DFT results

Compound & Space group & Theory & Reaction energy for release of solid Mg [eV per Mg atom] & First-step mass loss due to Mg release [%] \\
\hline
KMgBi & P4/nmm & DFT (r2SCAN) & 0.91 & 8.9 \\